First-principles data

Task: estimate the transition-state theory on ωB97M-V//r2SCAN+rVV10 result for the reaction O-H* + Y(MeCp)3 → O-Y(MeCp)2* + MeCpH (Y(MeCp)3 = tris(methylcyclopentadienyl)yttrium) at a full inhibitor layer of (dimethylamino)trimethylsilane (bound by SiMe3(NMe2) + H* → SiC3H9* + C2H7N; 2.5 per nm²) on non-crystalline HfO2 with 6.7 surface OH groups per square nanometer (10 Pa gas pressure, 1.19 nm² cell) (remark: not checked against measurements; a surface atom is drawn up, over an unknown barrier; one patch of a glass that a learned potential made; with estimated vibrations).
Answer: Arrhenius activation energy for product desorption into the gas phase at 250 °C 0.59 eV and decadic logarithm of the rate constant for release of the gaseous product from the surface in s⁻¹ at 250 °C 11.4

Task: estimate the transition-state theory on optB88-vdW//r2SCAN+rVV10 result for the reaction Ru(dmpd)* + H2 → RuH(dmpd)* + H* (with that H on an atom that held the fragment) on methylated amorphous SiO2 (a model of SiOCH), with 2.8 Si-CH3 and 1.4 OH per nm², carrying the product of O-H* + Ru(dmpd)2 → O-Ru(dmpd)* + Hdmpd (10 Pa gas pressure, 1.45 nm² cell) (remark: not checked against measurements; one patch of a glass that a learned potential made; the precursor's own reaction is doubtful; the product can fall back, so it assumes a further step that takes 1 s; the slab may have a lower form).
Answer: log10(r_net / s⁻¹) per site at 150 °C, competing reactions neglected -18.3, log10(r_net / s⁻¹) per site at 250 °C, competing reactions neglected -16.8, log10(r_net / s⁻¹) per site at 350 °C, competing reactions neglected -15.8 and log10(r_net / s⁻¹) per site at 450 °C, competing reactions neglected -15.0

Task: estimate the transition-state theory on optB88-vdW//r2SCAN+rVV10 result for the reaction Ru(tmm)(CO)3 → Ru(tmm)(CO)2* + CO* (Ru(tmm)(CO)3 = tricarbonyl(trimethylenemethane)ruthenium) at a full inhibitor layer of FC6H4NH2 (bound by FC6H4NH2 → C6H5NF* + ½ H2; 2.5 per nm²) on bare Ru(0001) (1.57 nm² cell, gas at 10 Pa) (remark: not checked against measurements; from a constrained structure, not a true saddle; the inhibitors move aside, over an unknown barrier; the top may be a constrained point on the way into the layer; with estimated vibrations).
Answer: log10 of the rate constant from the adsorbed state in s⁻¹ at 250 °C -3.2

Q: What does transition-state theory on r2SCAN+rVV10 give for the reaction 2 PC6H6O3* → PC6H6O2* + PC6H5O3* + HO* at a full inhibitor layer of phenylphosphonic acid (bound by PhPO3H2 → PC6H6O3* + ½ H2; 4.5 per nm²) on bare TiN(100) (1.78 nm² cell) (remark: this method missed its lab check on layers' densities and losses; a higher saddle may lie on the way; other bonds change too; the products may lie far above their lowest places; with estimated vibrations)?
A: The log10(k_−1/s⁻¹) for the reverse step at 250 °C is 8.0.

Task: estimate the RPBE//r2SCAN+rVV10 result for the reaction C6H6N* + NH3 → aniline + NH2* at a full inhibitor layer of aniline (bound by aniline → C6H6N* + ½ H2; 2.7 per nm²) on pristine W(110) (simulation cell cross-section 1.48 nm²) (remark: r2SCAN+rVV10 missed its lab check on layers' densities and losses).
Answer: transition-state energy relative to the separated reactants 1.00 eV, reaction energy before product desorption, relative to the separated reactants 0.96 eV, reaction energy including product desorption, relative to the separated reactants -0.38 eV and E_des of the gaseous product -1.34 eV